{"compound": "orthorhombic Zn4HgS4Te", "space_group": "Imm2", "method": "PET-OMat-S (machine-learned potential)", "volume [Å³/atom]": 23}